When a neutral vacancy on the Ge sublattice (VGe) in GeSi2C2Sn [P63mc, #186] (relative to the pure elements, supercell of 36 atoms) is calculated with PET-OMAD-S (machine-learned potential), the E_form is 0.50 eV.